Relaxed structures from a DFT study of Cu on Zn's site at the threading edge (a-type) dislocation in ZnO (P63mc)

They can include metastable forms and reference structures, such as a clean host or a free molecule. Learned potentials proposed many of the starting structures, and made any amorphous part.

The defect in the dipole's cell (CuO340Zn339, charge -1), relaxed in r2SCAN:
680
Lattice="27.3351 0 0 1.646 28.0585 -0.0001 0 0 10.4225" pbc="T T T"
Zn 9.114 9.184 -0.001
Zn 19.77 11.295 0.005
Zn 22.88 11.287 0.005
Zn 21.321 14.105 0.008
Zn 18.268 14.248 0
Zn 24.381 14.22 -0.001
Zn 19.816 17.005 0.006
Zn 22.83 16.969 0.002
Zn 21.337 19.688 0.171
O 9.132 9.234 1.941
O 6.193 9.261 1.936
O 4.573 11.995 1.947
O 22.81 17.014 1.949
O 24.069 20.156 1.945
O 7.646 23.269 1.937
O 19.633 0.179 1.984
O 23.012 0.201 1.981
O 16.255 0.26 1.982
O 26.442 0.328 1.976
O 12.831 0.446 1.979
O 2.566 0.504 1.972
O 6 0.648 1.974
O 9.398 0.629 1.978
O 17.958 2.928 1.98
O 21.323 2.895 1.98
O 24.705 2.943 1.977
O 14.573 3.041 1.979
O 0.797 3.074 1.975
O 11.141 3.245 1.982
O 4.252 3.279 1.979
O 7.697 3.452 1.994
O 19.664 5.643 1.977
O 22.994 5.643 1.976
O 16.331 5.717 1.976
O 26.346 5.719 1.974
O 2.406 5.884 1.972
O 12.965 5.868 1.975
O 5.867 6.189 1.986
O 9.523 6.152 1.987
O 21.327 8.442 1.972
O 18.147 8.498 1.971
O 24.512 8.49 1.97
O 15.014 8.645 1.967
O 27.654 8.64 1.964
O 3.358 8.872 1.953
O 11.973 8.857 1.958
O 19.775 11.309 1.969
O 22.876 11.3 1.968
O 25.949 11.445 1.963
O 16.708 11.463 1.966
O 1.625 11.691 1.957
O 13.697 11.691 1.961
O 10.749 11.978 1.95
O 7.669 12.123 1.953
O 21.321 14.128 1.962
O 24.364 14.239 1.958
O 18.286 14.27 1.961
O 15.292 14.528 1.96
O 27.357 14.513 1.957
O 3.014 14.772 1.956
O 12.3 14.767 1.958
O 6.097 14.925 1.958
O 9.229 14.922 1.959
O 19.838 17.058 1.955
O 25.763 17.329 1.952
O 16.88 17.36 1.957
O 1.435 17.567 1.958
O 13.871 17.574 1.96
O 4.518 17.719 1.96
O 10.795 17.719 1.961
O 7.658 17.772 1.96
O 21.349 20 2.008
O 18.577 20.192 1.952
O 27.063 20.347 1.953
O 15.561 20.368 1.957
O 2.852 20.476 1.957
O 12.443 20.487 1.96
O 6.044 20.553 1.957
O 9.258 20.556 1.957
O 21.273 22.738 2
O 17.783 22.93 1.981
O 24.77 22.879 1.981
O 14.361 23.136 1.97
O 28.224 23.087 1.968
O 4.279 23.227 1.955
O 11.002 23.254 1.954
O 19.593 25.533 1.988
O 22.964 25.508 1.988
O 26.398 25.64 1.979
O 16.163 25.717 1.98
O 2.516 25.824 1.969
O 12.739 25.907 1.971
O 5.943 25.952 1.951
O 9.345 25.982 1.952
Zn 23.045 21.811 2.543
Zn 16.238 2.143 2.597
Zn 19.632 2.058 2.599
Zn 23.025 2.08 2.598
Zn 26.45 2.207 2.594
Zn 12.811 2.331 2.595
Zn 2.571 2.384 2.592
Zn 6.01 2.537 2.592
Zn 9.374 2.52 2.594
Zn 17.98 4.799 2.601
Zn 21.329 4.766 2.602
Zn 24.687 4.815 2.599
Zn 0.744 4.944 2.595
Zn 14.615 4.914 2.598
Zn 4.192 5.149 2.598
Zn 11.191 5.117 2.598
Zn 7.691 5.354 2.602
Zn 19.721 7.505 2.608
Zn 22.934 7.506 2.607
Zn 16.534 7.573 2.606
Zn 26.131 7.574 2.604
Zn 1.924 7.701 2.598
Zn 13.415 7.693 2.601
Zn 4.934 7.894 2.595
Zn 10.398 7.873 2.598
Zn 21.323 10.296 2.611
Zn 24.461 10.343 2.608
Zn 18.19 10.351 2.61
Zn 15.119 10.499 2.604
Zn 27.544 10.493 2.601
Zn 3.217 10.721 2.59
Zn 12.11 10.709 2.593
Zn 6.155 11.087 2.605
Zn 9.168 11.064 2.607
Zn 22.881 13.144 2.608
Zn 19.757 13.153 2.609
Zn 16.696 13.314 2.602
Zn 25.958 13.294 2.599
Zn 1.617 13.547 2.592
Zn 13.703 13.549 2.595
Zn 4.605 13.837 2.601
Zn 10.712 13.822 2.602
Zn 7.662 13.96 2.609
Zn 21.311 15.957 2.608
Zn 18.249 16.113 2.599
Zn 24.4 16.078 2.596
Zn 15.291 16.387 2.596
Zn 27.359 16.37 2.593
Zn 3.029 16.625 2.599
Zn 12.281 16.621 2.6
Zn 6.104 16.778 2.603
Zn 9.21 16.775 2.604
Zn 22.786 18.832 2.601
Zn 19.875 18.884 2.609
Zn 17 19.218 2.593
Zn 25.64 19.183 2.589
Zn 1.332 19.427 2.592
Zn 13.962 19.435 2.595
Zn 4.472 19.583 2.596
Zn 7.652 19.638 2.592
Zn 10.828 19.582 2.597
Zn 19.485 21.892 2.552
Zn 16.024 22.194 2.57
Zn 26.543 22.162 2.563
Zn 2.621 22.336 2.576
Zn 12.648 22.348 2.58
Zn 5.978 22.427 2.586
Zn 9.314 22.431 2.587
Zn 21.274 24.623 2.592
Zn 24.712 24.748 2.587
Zn 17.833 24.803 2.588
Zn 14.402 25.01 2.587
Zn 28.171 24.958 2.585
Zn 4.267 25.098 2.58
Zn 7.65 25.137 2.583
Zn 11.016 25.123 2.582
Zn 19.572 27.421 2.596
Zn 22.972 27.393 2.596
Zn 26.404 27.522 2.592
Zn 16.144 27.602 2.592
Zn 2.526 27.703 2.587
Zn 5.963 27.824 2.588
Zn 12.716 27.79 2.588
Zn 9.338 27.852 2.591
Zn 7.653 8.377 2.776
O 22.79 18.792 4.542
O 7.65 25.168 4.537
O 19.633 2.075 4.588
O 23.023 2.102 4.586
O 16.241 2.161 4.587
O 26.445 2.236 4.582
O 2.567 2.411 4.582
O 12.814 2.354 4.586
O 6.006 2.544 4.587
O 9.38 2.527 4.589
O 17.983 4.814 4.583
O 21.328 4.782 4.583
O 24.683 4.835 4.58
O 14.62 4.931 4.582
O 0.739 4.966 4.578
O 11.191 5.135 4.587
O 4.194 5.169 4.586
O 7.695 5.319 4.604
O 19.721 7.512 4.576
O 22.931 7.514 4.575
O 16.538 7.576 4.572
O 26.125 7.581 4.569
O 1.917 7.704 4.561
O 13.42 7.693 4.565
O 4.918 7.893 4.551
O 10.409 7.871 4.556
O 7.647 8.062 4.611
O 18.187 10.347 4.574
O 21.323 10.296 4.575
O 24.463 10.341 4.572
O 15.113 10.489 4.569
O 27.548 10.485 4.566
O 3.223 10.72 4.558
O 12.104 10.705 4.562
O 6.175 11.037 4.553
O 9.146 11.009 4.557
O 19.751 13.144 4.57
O 22.884 13.136 4.569
O 16.683 13.299 4.567
O 25.97 13.281 4.564
O 1.628 13.537 4.562
O 13.691 13.537 4.565
O 4.622 13.813 4.561
O 10.695 13.796 4.563
O 7.661 13.932 4.563
O 21.311 15.939 4.562
O 18.236 16.089 4.559
O 24.41 16.058 4.554
O 15.287 16.374 4.566
O 27.36 16.359 4.562
O 3.036 16.607 4.565
O 12.273 16.601 4.567
O 6.108 16.76 4.566
O 9.204 16.757 4.567
O 19.855 18.835 4.551
O 17.01 19.208 4.564
O 25.625 19.177 4.558
O 1.326 19.412 4.566
O 13.967 19.418 4.569
O 4.467 19.565 4.568
O 7.651 19.631 4.565
O 10.832 19.564 4.569
O 19.451 21.913 4.593
O 23.096 21.856 4.594
O 16.019 22.193 4.578
O 26.553 22.165 4.575
O 2.599 22.335 4.57
O 12.673 22.345 4.571
O 5.896 22.42 4.559
O 9.395 22.422 4.557
O 21.274 24.606 4.605
O 17.833 24.82 4.589
O 24.714 24.772 4.589
O 14.409 25.028 4.58
O 28.165 24.983 4.578
O 4.251 25.128 4.568
O 11.031 25.148 4.569
O 19.574 27.432 4.593
O 22.97 27.406 4.593
O 16.147 27.625 4.586
O 26.401 27.55 4.585
O 2.518 27.736 4.577
O 5.955 27.849 4.576
O 12.725 27.813 4.58
O 9.344 27.873 4.578
Zn 5.918 6.227 5.149
Cu 7.641 23.16 5.146
Zn 19.632 0.192 5.206
Zn 23.011 0.217 5.202
Zn 16.255 0.275 5.201
Zn 26.444 0.353 5.197
Zn 2.573 0.52 5.191
Zn 12.828 0.466 5.197
Zn 5.999 0.645 5.185
Zn 9.394 0.631 5.192
Zn 17.956 2.94 5.203
Zn 21.323 2.908 5.204
Zn 24.706 2.959 5.199
Zn 0.802 3.091 5.193
Zn 14.57 3.056 5.197
Zn 4.259 3.295 5.188
Zn 11.134 3.26 5.192
Zn 7.695 3.429 5.192
Zn 19.662 5.646 5.202
Zn 22.995 5.648 5.2
Zn 16.325 5.719 5.195
Zn 26.354 5.722 5.19
Zn 2.427 5.886 5.171
Zn 12.946 5.869 5.177
Zn 9.48 6.177 5.155
Zn 21.326 8.436 5.21
Zn 18.145 8.489 5.209
Zn 24.513 8.482 5.207
Zn 15.014 8.631 5.204
Zn 27.653 8.627 5.201
Zn 11.982 8.848 5.198
Zn 3.347 8.866 5.195
Zn 6.202 9.217 5.205
Zn 9.114 9.184 5.21
Zn 19.77 11.296 5.217
Zn 22.88 11.287 5.216
Zn 16.698 11.448 5.21
Zn 25.958 11.431 5.208
Zn 1.63 11.681 5.199
Zn 13.69 11.68 5.202
Zn 4.586 11.975 5.199
Zn 10.733 11.955 5.201
Zn 7.669 12.105 5.21
Zn 21.321 14.105 5.219
Zn 18.267 14.248 5.211
Zn 24.381 14.22 5.21
Zn 15.277 14.518 5.201
Zn 27.371 14.505 5.198
Zn 3.029 14.76 5.202
Zn 12.284 14.753 5.204
Zn 6.102 14.919 5.208
Zn 9.223 14.915 5.209
Zn 19.816 17.005 5.217
Zn 22.831 16.969 5.213
Zn 25.771 17.33 5.196
Zn 16.87 17.357 5.2
Zn 1.444 17.562 5.204
Zn 13.86 17.567 5.206
Zn 4.523 17.718 5.207
Zn 10.788 17.717 5.209
Zn 7.657 17.78 5.206
Zn 18.582 20.191 5.205
Zn 24.052 20.156 5.202
Zn 15.561 20.37 5.204
Zn 27.06 20.352 5.201
Zn 2.853 20.486 5.199
Zn 12.439 20.495 5.2
Zn 6.045 20.579 5.201
Zn 9.255 20.583 5.201
Zn 21.278 22.7 5.209
Zn 17.782 22.946 5.204
Zn 24.774 22.898 5.205
Zn 28.215 23.109 5.197
Zn 14.371 23.153 5.199
Zn 4.253 23.258 5.2
Zn 11.026 23.279 5.199
Zn 19.597 25.536 5.204
Zn 22.961 25.511 5.205
Zn 16.163 25.737 5.2
Zn 26.398 25.664 5.2
Zn 2.517 25.853 5.193
Zn 5.972 25.939 5.175
Zn 12.738 25.928 5.193
Zn 9.317 25.967 5.175
Zn 21.337 19.69 5.382
O 6.193 9.26 7.147
O 19.633 0.18 7.196
O 23.011 0.201 7.193
O 16.256 0.26 7.194
O 26.442 0.328 7.188
O 12.831 0.446 7.191
O 2.564 0.505 7.184
O 9.4 0.63 7.19
O 6 0.651 7.184
O 17.958 2.928 7.192
O 21.323 2.895 7.191
O 24.705 2.943 7.189
O 14.573 3.042 7.191
O 0.796 3.074 7.187
O 11.141 3.245 7.194
O 4.252 3.28 7.19
O 7.697 3.453 7.205
O 19.664 5.643 7.189
O 22.994 5.643 7.188
O 16.331 5.717 7.188
O 26.345 5.719 7.185
O 2.406 5.884 7.183
O 12.965 5.868 7.186
O 5.867 6.189 7.198
O 9.523 6.152 7.198
O 21.327 8.442 7.183
O 18.147 8.497 7.183
O 24.512 8.49 7.181
O 15.014 8.645 7.179
O 27.654 8.64 7.175
O 3.358 8.872 7.165
O 11.973 8.857 7.169
O 9.132 9.233 7.152
O 19.775 11.309 7.18
O 22.876 11.3 7.179
O 25.949 11.445 7.175
O 16.708 11.462 7.178
O 1.624 11.69 7.168
O 13.697 11.69 7.172
O 4.573 11.995 7.158
O 10.749 11.977 7.161
O 7.669 12.122 7.164
O 21.321 14.128 7.173
O 24.364 14.239 7.169
O 18.286 14.27 7.172
O 15.292 14.527 7.171
O 27.357 14.512 7.168
O 3.013 14.77 7.166
O 12.301 14.764 7.169
O 6.096 14.923 7.169
O 9.229 14.92 7.17
O 22.81 17.014 7.16
O 19.839 17.058 7.166
O 25.762 17.328 7.163
O 16.881 17.36 7.168
O 1.433 17.566 7.169
O 13.872 17.572 7.172
O 4.515 17.713 7.171
O 10.797 17.713 7.173
O 7.658 17.768 7.171
O 21.349 20 7.219
O 18.577 20.192 7.163
O 24.068 20.156 7.156
O 27.061 20.347 7.163
O 15.563 20.368 7.168
O 2.848 20.474 7.166
O 6.039 20.538 7.168
O 9.264 20.542 7.168
O 12.447 20.485 7.168
O 21.273 22.739 7.211
O 17.784 22.93 7.193
O 24.768 22.879 7.193
O 14.364 23.136 7.183
O 28.221 23.087 7.181
O 4.273 23.224 7.18
O 7.644 23.246 7.188
O 11.007 23.25 7.181
O 19.593 25.534 7.2
O 22.964 25.508 7.199
O 26.397 25.641 7.19
O 16.164 25.718 7.191
O 2.515 25.824 7.181
O 12.74 25.907 7.183
O 5.945 25.952 7.169
O 9.341 25.98 7.17
Zn 16.238 2.143 7.809
Zn 19.632 2.058 7.811
Zn 23.025 2.08 7.809
Zn 26.449 2.207 7.806
Zn 12.811 2.332 7.806
Zn 2.571 2.385 7.802
Zn 6.01 2.538 7.802
Zn 9.374 2.521 7.804
Zn 17.98 4.799 7.813
Zn 21.329 4.766 7.813
Zn 24.687 4.815 7.811
Zn 0.744 4.945 7.806
Zn 14.615 4.914 7.809
Zn 4.191 5.15 7.808
Zn 11.191 5.118 7.809
Zn 7.692 5.355 7.812
Zn 19.721 7.505 7.82
Zn 22.934 7.506 7.819
Zn 16.534 7.573 7.818
Zn 26.13 7.574 7.815
Zn 1.924 7.701 7.809
Zn 13.415 7.693 7.812
Zn 4.934 7.894 7.806
Zn 10.398 7.873 7.809
Zn 21.323 10.296 7.823
Zn 24.461 10.343 7.82
Zn 18.19 10.351 7.821
Zn 15.119 10.498 7.815
Zn 27.543 10.492 7.813
Zn 3.217 10.721 7.802
Zn 12.111 10.708 7.804
Zn 6.155 11.086 7.816
Zn 9.168 11.064 7.819
Zn 22.881 13.144 7.819
Zn 19.757 13.153 7.82
Zn 16.696 13.314 7.813
Zn 25.958 13.294 7.811
Zn 1.616 13.546 7.804
Zn 13.704 13.548 7.806
Zn 4.605 13.836 7.812
Zn 10.713 13.82 7.813
Zn 7.662 13.959 7.82
Zn 21.311 15.957 7.82
Zn 18.25 16.113 7.81
Zn 24.4 16.078 7.807
Zn 15.292 16.386 7.807
Zn 27.357 16.369 7.804
Zn 3.026 16.622 7.81
Zn 12.283 16.617 7.812
Zn 6.104 16.776 7.813
Zn 9.21 16.773 7.814
Zn 22.786 18.832 7.812
Zn 19.876 18.884 7.819
Zn 17.001 19.218 7.804
Zn 25.639 19.183 7.801
Zn 1.33 19.426 7.802
Zn 13.965 19.433 7.804
Zn 4.464 19.576 7.803
Zn 7.652 19.636 7.801
Zn 10.835 19.576 7.804
Zn 23.045 21.811 7.755
Zn 19.486 21.892 7.763
Zn 16.026 22.194 7.782
Zn 26.54 22.161 7.776
Zn 2.614 22.331 7.789
Zn 12.655 22.343 7.793
Zn 5.977 22.415 7.778
Zn 9.312 22.419 7.777
Zn 21.274 24.623 7.804
Zn 24.712 24.748 7.799
Zn 17.834 24.803 7.8
Zn 14.403 25.01 7.798
Zn 28.17 24.958 7.796
Zn 4.267 25.1 7.787
Zn 7.649 25.116 7.756
Zn 11.015 25.124 7.79
Zn 19.572 27.421 7.807
Zn 22.972 27.394 7.808
Zn 26.403 27.523 7.804
Zn 16.144 27.603 7.804
Zn 2.525 27.703 7.799
Zn 5.964 27.828 7.788
Zn 12.717 27.79 7.8
Zn 9.337 27.855 7.791
Zn 7.653 8.377 7.987
O 19.633 2.075 9.799
O 23.024 2.1 9.797
O 16.241 2.16 9.798
O 26.446 2.234 9.793
O 2.567 2.413 9.793
O 12.813 2.352 9.797
O 6.006 2.549 9.797
O 9.38 2.529 9.8
O 17.983 4.813 9.794
O 21.328 4.782 9.794
O 24.683 4.834 9.792
O 14.619 4.93 9.793
O 0.739 4.967 9.789
O 11.191 5.135 9.799
O 4.194 5.171 9.797
O 7.695 5.321 9.815
O 19.721 7.512 9.787
O 22.931 7.514 9.786
O 16.538 7.576 9.784
O 26.125 7.581 9.781
O 1.917 7.705 9.772
O 13.421 7.693 9.776
O 4.918 7.894 9.762
O 10.409 7.871 9.767
O 7.647 8.062 9.822
O 18.187 10.347 9.785
O 21.323 10.296 9.786
O 24.463 10.341 9.783
O 15.113 10.489 9.781
O 27.548 10.485 9.778
O 3.222 10.72 9.769
O 12.104 10.705 9.773
O 6.175 11.037 9.764
O 9.147 11.009 9.768
O 19.751 13.144 9.782
O 22.884 13.136 9.78
O 16.683 13.299 9.778
O 25.969 13.281 9.775
O 1.628 13.537 9.774
O 13.692 13.537 9.777
O 4.62 13.813 9.772
O 10.696 13.795 9.774
O 7.661 13.932 9.774
O 21.311 15.939 9.773
O 18.236 16.089 9.77
O 24.41 16.058 9.766
O 15.288 16.374 9.777
O 27.36 16.359 9.774
O 3.034 16.607 9.777
O 12.275 16.601 9.779
O 6.106 16.758 9.777
O 9.206 16.755 9.778
O 19.855 18.835 9.762
O 22.79 18.792 9.753
O 17.01 19.208 9.775
O 25.624 19.178 9.77
O 1.325 19.412 9.777
O 13.967 19.418 9.779
O 4.464 19.565 9.778
O 7.652 19.621 9.777
O 10.835 19.564 9.779
O 19.449 21.914 9.805
O 23.098 21.857 9.806
O 16.012 22.195 9.79
O 26.56 22.167 9.788
O 2.618 22.334 9.783
O 12.653 22.344 9.784
O 5.969 22.414 9.774
O 9.322 22.417 9.773
O 21.274 24.606 9.816
O 17.832 24.82 9.8
O 24.716 24.772 9.8
O 14.405 25.025 9.791
O 28.169 24.98 9.79
O 4.259 25.118 9.777
O 11.022 25.139 9.778
O 7.649 25.163 9.759
O 19.573 27.432 9.804
O 22.971 27.405 9.804
O 26.403 27.548 9.796
O 16.145 27.623 9.798
O 2.522 27.731 9.79
O 12.721 27.807 9.793
O 5.958 27.857 9.781
O 9.34 27.881 9.782
Zn 19.632 0.192 10.417
Zn 23.012 0.215 10.413
Zn 16.254 0.273 10.412
Zn 26.447 0.35 10.408
Zn 2.572 0.525 10.403
Zn 12.825 0.463 10.408
Zn 9.394 0.635 10.404
Zn 5.999 0.656 10.4
Zn 17.956 2.939 10.414
Zn 21.324 2.907 10.415
Zn 24.707 2.958 10.41
Zn 0.801 3.092 10.404
Zn 14.569 3.054 10.408
Zn 4.258 3.298 10.4
Zn 11.134 3.26 10.403
Zn 7.695 3.432 10.404
Zn 19.662 5.646 10.413
Zn 22.996 5.647 10.412
Zn 16.324 5.718 10.406
Zn 26.353 5.722 10.401
Zn 2.427 5.887 10.383
Zn 12.947 5.868 10.389
Zn 5.918 6.228 10.36
Zn 9.48 6.177 10.366
Zn 21.326 8.436 10.421
Zn 18.145 8.488 10.42
Zn 24.513 8.482 10.418
Zn 15.014 8.631 10.415
Zn 27.652 8.627 10.412
Zn 11.982 8.848 10.41
Zn 3.347 8.866 10.406
Zn 6.202 9.217 10.417
Zn 16.699 11.448 10.421
Zn 25.958 11.432 10.42
Zn 1.629 11.681 10.411
Zn 13.691 11.68 10.413
Zn 4.586 11.975 10.41
Zn 10.734 11.954 10.412
Zn 7.669 12.104 10.421
Zn 15.277 14.518 10.413
Zn 27.371 14.506 10.41
Zn 3.028 14.759 10.414
Zn 12.284 14.752 10.416
Zn 6.101 14.917 10.419
Zn 9.223 14.913 10.42
Zn 25.771 17.331 10.408
Zn 16.87 17.358 10.411
Zn 1.443 17.562 10.415
Zn 13.861 17.567 10.418
Zn 4.522 17.716 10.419
Zn 10.789 17.715 10.42
Zn 7.657 17.772 10.418
Zn 18.583 20.191 10.417
Zn 24.052 20.156 10.413
Zn 15.562 20.369 10.416
Zn 27.059 20.352 10.413
Zn 2.851 20.483 10.415
Zn 12.442 20.492 10.416
Zn 6.044 20.56 10.412
Zn 9.258 20.563 10.412
Zn 21.278 22.7 10.42
Zn 17.778 22.945 10.415
Zn 24.777 22.898 10.416
Zn 28.227 23.107 10.408
Zn 4.285 23.244 10.398
Zn 14.359 23.151 10.409
Zn 7.645 23.29 10.379
Zn 10.995 23.266 10.398
Zn 19.596 25.535 10.415
Zn 22.962 25.51 10.416
Zn 16.159 25.734 10.411
Zn 26.402 25.662 10.411
Zn 2.523 25.846 10.404
Zn 12.732 25.921 10.405
Zn 5.953 25.969 10.388
Zn 9.334 25.994 10.389
